{"compound": "Ir2ZnB2", "space_group": "I4/mmm", "method": "PBEsol + SOC", "resistivity at 300 K [μΩ cm]": 15}
{"compound": "LaY15O24", "space_group": "C2", "system": "mobile holes (h⁺)", "method": "r2SCAN + SOC", "remark": "The holes are so heavy that they may hop rather than move in bands, which the calculation assumes", "Seebeck coefficient at 300 K (doping 1e+18 per cm³) [μV/K]": 730, "Seebeck coefficient at 300 K (doping 1e+19 per cm³) [μV/K]": 532, "Seebeck coefficient at 300 K (doping 1e+20 per cm³) [μV/K]": 334, "Seebeck coefficient at 300 K (doping 1e+21 per cm³) [μV/K]": 142}